Formula & Space group & System & Functional & Remark & Result \\
\hline
RbSr2Nb3O10 & P4/mmm & - & DFT-r2SCAN & - & energy above the convex hull 0.0 meV atom⁻¹; cohesion energy 6.31 eV per atom; mass density 4.93 g cm⁻³ \\
TiP2S6 & Fdd2 & - & r2SCAN and r2SCAN+rVV10 & - & refractive index for polarisation parallel to the a-axis 2.140; refractive index for polarisation parallel to the b-axis 2.390; n (E ∥ c) 2.718 \\
monoclinic LaVO4 & - & temp. 300 K & DFT-r2SCAN & - & median MFP of heat-carrying phonons 11 nm; median group velocity of heat-carrying phonons 2.2 km s⁻¹; median heat-carrier lifetime 4.3 ps \\
CoPS & Pca21 & - & DFT-r2SCAN & - & peak electromechanical coupling k² of the shear thickness mode 0.0 %; maximum e31,f of a clamped film 0.19 C/m2; largest energy harvesting figure of merit e31,f²/ε 0.19 GPa \\
Ruddlesden-Popper Ca2MnO4 & I41/acd & temp. 300 K & r2SCAN+U & - & lattice contribution to the thermal conductivity parallel to a 4.0 W/(m·K); b-axis lattice thermal conductivity 4.0 W/(m·K); κph ∥ c 2.9 W/(m·K) \\
PbSe2 & Pa-3 & - & r2SCAN+rVV10 & - & vibrational Helmholtz energy A_vib at 50 K 15 meV atom⁻¹; vibrational Helmholtz energy A_vib at 100 K 5 meV atom⁻¹; vibrational Helmholtz energy A_vib at 200 K -30 meV atom⁻¹; vibrational Helmholtz energy A_vib at 298 K -77 meV atom⁻¹; vibrational Helmholtz energy A_vib at 600 K -265 meV atom⁻¹; vibrational Helmholtz energy A_vib at 1000 K -574 meV atom⁻¹ \\
Mn2GaCr3S8 & R-3m & - & DFT-r2SCAN & without LO-TO splitting & top zone-centre optical mode 372 cm^-1 \\
Ba3CuPtO6 & C2/c & - & DFT-r2SCAN & - & vibrational Helmholtz energy A_vib at 50 K 51 meV atom⁻¹; vibrational Helmholtz energy A_vib at 100 K 48 meV atom⁻¹; vibrational Helmholtz energy A_vib at 200 K 35 meV atom⁻¹; vibrational Helmholtz energy A_vib at 298 K 13 meV atom⁻¹; vibrational Helmholtz energy A_vib at 600 K -94 meV atom⁻¹; vibrational Helmholtz energy A_vib at 1000 K -294 meV atom⁻¹ \\
YBi2NiO6 & R3 & - & r2SCAN+U and HSE06 & - & elastic constant C15 0.6 GPa \\
CsCu3O2 & P-3m1 & electrons & r2SCAN + spin-orbit coupling & - & Seebeck coefficient at room temperature and a carrier concentration of 1e+18 cm⁻³ -570 μV/K; Seebeck coefficient at room temperature and a carrier concentration of 1e+19 cm⁻³ -372 μV/K; Seebeck coefficient at room temperature and a carrier concentration of 1e+20 cm⁻³ -186 μV/K; Seebeck coefficient at room temperature and a carrier concentration of 1e+21 cm⁻³ -71 μV/K \\
TlCdBr3 & Pnma & - & r2SCAN+rVV10 and r2SCAN & - & centre of the most intense infrared absorption band 117 cm^-1; intensity of the strongest IR band 105 km/mol; total infrared intensity 496 km/mol; largest ωLO among the polar modes 177 cm^-1 \\
ordered ZnTe0.2Se0.8 & I-4m2 & - & DFT-r2SCAN & - & relative change in cell parameter a (%) for a relative volume change of 1% 0.33; relative change in cell parameter c (%) for a relative volume change of 1% 0.34 \\